Calculated properties

crystal & symmetry & theory & bulk modulus [GPa] \\
\hline
hexagonal Ag$_{2}$K$_{2}$SeTe & P-6m2 & N12 & 26 \\
B2Al2NAs2P & P1 & PET-OMat-S (machine-learned potential) & 121 \\
Nb7V & I4/mmm & DFT (PBEsol) & 182 \\
cubic InNY$_{3}$ & Pm-3m & HSE06 hybrid DFT & 92 \\
tetragonal Ga$_{2}$Ir$_{2}$Sc & I4/mmm & r2SCAN meta-GGA & 158 \\
hexagonal HfInZr & P6$_{3}$/mmc & HSE06 hybrid DFT & 109 \\
RhCo4 & R-3m & DFT (PBEsol) & 239 \\
cubic ScTiW$_{4}$ & F-43m & BEEF-vdW & 197 \\
tetragonal CGa$_{2}$O & P-4m2 & PET-OMat-S (machine-learned potential) & 132 \\
cubic CdNbNi & F-43m & MACE-MPA-0 (machine-learned potential) & 138 \\
triclinic Al$_{2}$O$_{3}$S$_{5}$W$_{2}$ & P1 & r2SCAN meta-GGA & 101 \\
Ni3ZnAl2 & P4/mmm & MACE-MPA-0 (machine-learned potential) & 156 \\
Mg7S2Se2Te3 & C2/m & MACE-MPA-0 (machine-learned potential) & 52 \\
cubic AuInSn & F-43m & DFT-LDA & 84 \\
trigonal CdCl$_{6}$IrRb & P312 & HISS & 19 \\
orthorhombic BrClLuScSe$_{2}$ & Pmm2 & SevenNet-l3i5+D3(BJ) (machine-learned potential) & 30 \\